Within strained cells' levels (r2SCAN, without spin-orbit coupling), Na2SnS3 [Cmc21] is found to have a CBM deformation potential E_def of 1.1 eV. AuAsSe [Pca21] was studied in strained cells' levels (r2SCAN, without spin-orbit coupling), where its CBM deformation potential E_def equals 2.5 eV.